reaction Cu(hfac)(cod)(g) + 5/2 H2(g) + 4 O2(g) → Cu(s) + cod(g) + 5 CO2(g) + 6 HF(g), cod: 1,5-cyclooctadiene, hfac: hexafluoroacetylacetonate | RPBE//rev-vdW-DF2 (remark: this method missed its lab check, putting depositions too far uphill) | ΔEel for the reaction: -20.39 eV | ΔrG at 200 °C, pi = 1 bar for every gas: -23.46 eV | ΔrG at 300 °C, pi = 1 bar for every gas: -24.15 eV | ΔrG at 400 °C, pi = 1 bar for every gas: -24.84 eV